DFT results

Crystal  Case  Functional  Remark  ¹⁷O QCC (C_Q) [MHz]
amorphous indium zinc oxide with an atomic In:Zn ratio of 1:2  O atom (bonded to 3 In and 1 Zn; 3.40 Å from the defect) at an O vacancy with two H 4.3 Å away (charge 0; as two H on metals; the missing O was bonded to 4 In; the metals nearest to the vacant site are In at 2.2 Å, In at 2.7 Å, In at 2.7 Å, In at 2.9 Å and Zn at 3.0 Å)  HSE06 on r2SCAN geometries  such values missed their lab check; a learned potential made the glass; includes a lasting rearrangement of the glass  2.36